Calculated properties

According to SevenNet-l3i5 (machine-learned potential), tetragonal Cd2 Cu1 Ga1 Se4 (I-4, #82) (-3.6% biaxial strain in the (110) plane) has an average volume per atom of 25.1 Å³ per atom. According to HSE12s, rhombohedral Al3 As1 Ga2 N4 (R3m, #160) has an average volume per atom of 13.2 Å³ per atom. At the GGA-PBEsol level, Zr4CuGaC2 (P-6m2) shows an average volume per atom of 16.0 Å³ per atom. At the GGA-PBEsol level, orthorhombic Cd4 S1 Se2 Te1 (Cmmm, #65) shows an average volume per atom of 22.8 Å³ per atom. At the GGA-PBEsol level, tetragonal Al2 Se1 Sn1 (I-42d, #122) shows an average volume per atom of 26.7 Å³ per atom. According to GFN1-xTB (tight binding), rhombohedral Al1 As1 In1 P1 (R3m, #160) (-1% biaxial strain in the (0001) plane) has an average volume per atom of 23.4 Å³ per atom. According to SevenNet-l3i5 (machine-learned potential), orthorhombic Cs1 K2 O4 Rb1 Zn2 (Amm2, #38) has an average volume per atom of 24.0 Å³ per atom. At the r²SCAN level, HfGe (Cmcm) shows an average volume per atom of 18.1 Å³ per atom. According to AM05, CaNbB4 (P6/mmm) has an average volume per atom of 10.3 Å³ per atom. According to HSE06, Ti5Ga (Cmmm) has an average volume per atom of 16.6 Å³ per atom. According to HSE06, trigonal Ca1 La2 Se3 (P-3m1, #164) has an average volume per atom of 27.6 Å³ per atom. At the GGA-PBEsol level, orthorhombic Ag2 Se3 Si1 (Cmc2_1, #36) shows an average volume per atom of 23.9 Å³ per atom. According to GGA-PBEsol, Zr3Mo (Cmmm) has an average volume per atom of 19.9 Å³ per atom. At the r²SCAN level, Ca4PCl5 (C2/m) (-2% uniaxial strain along [100]) shows an average volume per atom of 27.2 Å³ per atom. According to LDA, rhombohedral C1 N1 Ti1 V1 (R3m, #160) has an average volume per atom of 8.9 Å³ per atom. According to PET-OMat-S (machine-learned potential), BaPdZnAl (R3m) has an average volume per atom of 25.3 Å³ per atom.